Calculated properties

isolated neutral Mn–In diatomic system, lowest state identified, spin-unrestricted SCF
functional: scalar-relativistic r2SCAN
remark: spin-contaminated, so the true ground state's may differ
net number of unpaired spins at a separation of 1.6 Å: 4
net number of unpaired spins at a separation of 1.8 Å: 4
net number of unpaired spins at a separation of 2 Å: 4
net number of unpaired spins at a separation of 2.2 Å: 4
net number of unpaired spins at a separation of 2.4 Å: 4
net number of unpaired spins at a separation of 2.6 Å: 4

isolated neutral Co–Ta diatomic system, lowest state identified, spin-unrestricted SCF
functional: scalar-relativistic Hartree-Fock
remark: unlike r2SCAN's
net number of unpaired spins at a separation of 0.7 Å: 2
net number of unpaired spins at a separation of 1.3 Å: 0.00
net number of unpaired spins at a separation of 1.6 Å: 0.00
net number of unpaired spins at a separation of 1.8 Å: 0.00
net number of unpaired spins at a separation of 2 Å: 0.00

isolated neutral Fe–Te diatomic system, lowest state identified, spin-unrestricted SCF
functional: scalar-relativistic r2SCAN
net number of unpaired spins at a separation of 2.2 Å: 4

isolated neutral Be–Ta diatomic system, lowest state identified, spin-unrestricted SCF
functional: scalar-relativistic r2SCAN
net number of unpaired spins at a separation of 1.6 Å: 1
net number of unpaired spins at a separation of 1.8 Å: 5
net number of unpaired spins at a separation of 2 Å: 5
net number of unpaired spins at a separation of 2.2 Å: 5

neutral Li atom interacting with a second neutral Li atom in vacuum, lowest state identified, spin-unrestricted SCF
functional: scalar-relativistic r2SCAN
net number of unpaired spins at a separation of 0.6 Å: 2
net number of unpaired spins at a separation of 0.7 Å: 2
net number of unpaired spins at a separation of 0.8 Å: 2
net number of unpaired spins at a separation of 0.9 Å: 2
net number of unpaired spins at a separation of 1 Å: 2
net number of unpaired spins at a separation of 1.1 Å: 2

isolated neutral S–W diatomic system, lowest state identified, spin-unrestricted SCF
functional: scalar-relativistic LDA
remark: unlike r2SCAN's
net number of unpaired spins at a separation of 0.7 Å: 0.00
net number of unpaired spins at a separation of 1.3 Å: 2
net number of unpaired spins at a separation of 1.4 Å: 2
net number of unpaired spins at a separation of 1.5 Å: 2
net number of unpaired spins at a separation of 1.6 Å: 2
net number of unpaired spins at a separation of 1.8 Å: 2

isolated neutral Mn–La diatomic system, lowest state identified, spin-unrestricted SCF
functional: scalar-relativistic r2SCAN
net number of unpaired spins at a separation of 0.3 Å: 2
net number of unpaired spins at a separation of 0.35 Å: 2
net number of unpaired spins at a separation of 0.5 Å: 2
net number of unpaired spins at a separation of 0.6 Å: 2
net number of unpaired spins at a separation of 0.7 Å: 0.00
net number of unpaired spins at a separation of 0.8 Å: 0.00

isolated neutral Zn–W diatomic system, lowest state identified, spin-unrestricted SCF
functional: scalar-relativistic CCSD(T)
remark: unlike r2SCAN's
net number of unpaired spins at a separation of 1.3 Å: 2